DFT results

According to r2SCAN-L, SrZn3Ga intermetallic in #107 (remark: doubtful: it includes the strain energy of another functional's geometry) has a ΔE_f of -0.32 eV atom⁻¹.

At the rVV10 level, In2CdSiO6 in #146 (remark: doubtful: it includes the strain energy of another functional's geometry) shows a ΔE_f of -1.85 eV atom⁻¹.

At the PET-OMat-S (machine-learned potential) level, cesium hexachloroantimonate in #148 shows a ΔE_f of -1.29 eV atom⁻¹.

According to PBEsol, ZrPdCuSn intermetallic in #216 has a ΔE_f of -0.53 eV atom⁻¹.

At the r2SCAN+SOC level, the titanium hafnium carbide Ti4HfC4 in #87 shows a ΔE_f of -1.00 eV atom⁻¹.

According to PET-OMAD-S (machine-learned potential), Cd6STe5 in #21 has a ΔE_f of -0.41 eV atom⁻¹.

At the PET-OMat-S (machine-learned potential) level, the lanthanum palladium germanide La2Pd3Ge in #166 shows a ΔE_f of -0.78 eV atom⁻¹.

At the optB86b-vdW level, the platinum aluminum silicide PtAlSi in #129 shows a ΔE_f of -0.67 eV atom⁻¹.

At the LDA level, Heusler AlRu2Ti in #225 (remark: doubtful: it includes the strain energy of another functional's geometry) shows a ΔE_f of -0.76 eV atom⁻¹.

According to r2SCAN, AlNb4C2P in #187 has a ΔE_f of -0.76 eV atom⁻¹.

According to r2SCAN, CdZnPbBeS4 in #82 has a ΔE_f of -0.82 eV atom⁻¹.

At the revTPSS level, NiIn2SnBi intermetallic in #156 (remark: doubtful: it includes the strain energy of another functional's geometry) shows a ΔE_f of 0.04 eV atom⁻¹.

At the PBEsol level, KSO4 in #2 shows a ΔE_f of -1.56 eV atom⁻¹. When it is measured, the formation enthalpy is -1918 kJ/mol for K2S2O8 (triclinic).

According to PBEsol, Sb4SeTe5 in #12 has a ΔE_f of -0.07 eV atom⁻¹.

According to r2SCAN, TiAuZn2 in F-43m has a ΔE_f of -0.28 eV atom⁻¹.

At the vdW-DF-cx level, HHgOF in Pnma (remark: doubtful: it includes the strain energy of another functional's geometry) shows a ΔE_f of -0.99 eV atom⁻¹.

At the r2SCAN level, the magnesium lutetium nitride MgLu3N in #221 shows a ΔE_f of -0.84 eV atom⁻¹.

At the PBEsol level, the lithium barium zinc fluoride LiBaZnF6 in #149 shows a ΔE_f of -2.71 eV atom⁻¹.

At the LDA level, HfTiCu intermetallic in #123 shows a ΔE_f of -0.12 eV atom⁻¹.

At the PBEsol level, NbRh2Pt intermetallic in #123 shows a ΔE_f of -0.62 eV atom⁻¹.

At the PBEsol level, CoAl2 intermetallic in #225 shows a ΔE_f of -0.28 eV atom⁻¹.

At the SCAN+rVV10 level, beta-vanadium(V) oxide in #11 shows a ΔE_f of -2.54 eV atom⁻¹. Experiment gives V2O5 (Pmmn) a formation enthalpy of -373 kcal/mol (298 K).

According to HSE06, Al2CuNiRu2Ti2 in #115 has a ΔE_f of -0.68 eV atom⁻¹.

At the PBEsol level, the ruthenium copper oxide RuCuO3 in #47 shows a ΔE_f of -0.70 eV atom⁻¹.